CdBr2, free-standing 2D crystal, two layers, parallel, Br over a deeper Br by HSE06@PBE => valence band maximum below the vacuum level 8.0 eV
ZrSeHI, free-standing 2D crystal, two layers, parallel, Se over H by HLE17 (remark: doubtful) => valence band maximum below the vacuum level 4.5 eV
Sc2Se3, sheet, two layers, parallel, Se over Sc by N12-SX => valence band maximum below the vacuum level 6.8 eV
SiP, free-standing 2D crystal, two layers, parallel, P over P by DFT (LDA) => valence band maximum below the vacuum level 5.9 eV
VSe2H, sheet, two layers, turned 180°, Se over Se by TASK => valence band maximum below the vacuum level 5.8 eV
PbZnSeTe, sheet, two layers, parallel, Se over Zn by DFT (LDA) (remark: doubtful) => valence band maximum below the vacuum level 5.6 eV
BSe, free-standing 2D crystal by HSE06+D3 => valence band maximum below the vacuum level 6.2 eV
AlGaSeS, free-standing 2D crystal by HSE06+D3 (remark: doubtful) => valence band maximum below the vacuum level 6.1 eV